Computed values

[HSE06 + one-dimensional multiphonon theory] α-quartz SiO2 (P3221), P on Si's site next to a vacancy of O, net spin 0 μB at charge +1 and 1 μB at charge 0, in a metastable form at charge 0 (remark: from an extrapolated curve; such values missed their lab check badly, and real capture can be far faster): direct multiphonon capture cross-section at 300 K (electron capture at charge +1) = 3.6e-14 cm², direct multiphonon capture cross-section at 150 K (electron capture at charge +1) = 8.7e-14 cm², direct multiphonon capture cross-section at 450 K (electron capture at charge +1) = 2.1e-14 cm², direct multiphonon capture coefficient at 300 K (electron capture at charge +1) = 6.1e-07 cm³/s, activation energy of the capture cross-section near 300 K (electron capture at charge +1) = -0.03 eV
[LAK ΔSCF on r2SCAN geometries] non-crystalline InGaZnO4, O atom (neighbours Ga at 1.91 Å (which has 5 O), Zn at 2.01 Å (5 O), In at 2.08 Å (4 O); 2.61 Å from the defect) at an O vacancy (charge 0; the missing O was bonded to 2 In, 1 Ga and 1 Zn; nearest metals In at 1.8 Å, Zn at 1.9 Å, Ga at 2.2 Å, In at 2.7 Å and Zn at 3.2 Å) (remark: not checked against measurements; a learned potential made the glass): core-level O 1s binding-energy shift (relative to its element's mean in the defect-free film) = -0.38 eV
[optB88-vdW//rev-vdW-DF2] atomic oxygen adsorbed on the Ru(0001) surface at a cyclopentadienyl precoverage of 1.9 nm⁻², surface cell area 1.59 nm² (remark: the same calculation in rev-vdW-DF2 missed its lab check on clean surfaces; the clean surface's cell may differ in width): change in adsorption energy from the clean surface (positive if weaker) = 0.05 eV